[r2SCAN+rVV10] Na2ThUSe4 (P2/m): magnetic moment = 0.00 μB/atom
[r²SCAN] orthorhombic Ga4Au5Ba2 (Fmmm): electrons per atom (filled shells, Ba 5p) = 6.0, band centre from the Fermi level (filled shells, Ba 5p) = -14.07 eV, electrons per atom (filled shells, Au 5d) = 9.6, band centre from the Fermi level (filled shells, Au 5d) = -4.96 eV, electrons per atom (filled shells, Ga 4s) = 1.5, band centre from the Fermi level (filled shells, Ga 4s) = -6.41 eV
[r²SCAN] monoclinic AlAu6Ge2 (C2/m): elastic constant (C11) = 113 GPa, elastic constant (C12) = 90.3 GPa, elastic constant (C13) = 84.2 GPa, elastic constant (C22) = 138 GPa, elastic constant (C23) = 83.4 GPa, elastic constant (C33) = 134 GPa
[r²SCAN] tetragonal InIr2Ta2 (P4/mbm): states at the Fermi level = 0.49 per eV per atom